spinel zinc gallium oxide
functional: G0W0 with the Bethe-Salpeter equation (from r2SCAN)
remark: estimated for the indirect exciton, with the direct one at 5.08 eV
computed G0W0+BSE optical gap: 4.82 eV